DFT results

CuZn2Ge (space group Pmm2); HSE12s; density of states within about 0.2 eV of the Fermi level: 0.232 states/eV per atom; mean Fermi velocity: 10.62 10⁵ m/s
Ba2ZnIn3 (space group Cm), using the Ba2MgIn3 cell parameters; HISS+SOC; density of states within about 0.2 eV of the Fermi level: 0.383 states/eV per atom
Pt2AgSn (space group Fm-3m); rev-vdW-DF2; density of states within about 0.2 eV of the Fermi level: 0.437 states/eV per atom; mean Fermi velocity: 8.590 10⁵ m/s
Pd2AuSn (space group Fm-3m); DFT (PBEsol); density of states within about 0.2 eV of the Fermi level: 0.395 states/eV per atom; mean Fermi velocity: 9.274 10⁵ m/s; elastic constant C11: 165.8 GPa; elastic constant C12: 166.7 GPa; elastic constant C44: 63.49 GPa
LaZn2Ge2 (space group P-3m1); DFT-LDA; density of states within about 0.2 eV of the Fermi level: 0.495 states/eV per atom
La4O (space group Pm-3m); DFT (PBEsol) (remark: doubtful); density of states within about 0.2 eV of the Fermi level: 1.177 states/eV per atom
IrNi5 (space group Cmmm), -2.25% (010) biaxial strain, out-of-plane dimension fixed; r2SCAN+rVV10; density of states within about 0.2 eV of the Fermi level: 1.105 states/eV per atom; spin polarisation near the Fermi level: -65.70 %; largest spin moment on one atom: 0.832 μB
HfRuIrTl (space group F-43m); WC; density of states within about 0.2 eV of the Fermi level: 0.167 states/eV per atom; mean Fermi velocity: 3.971 10⁵ m/s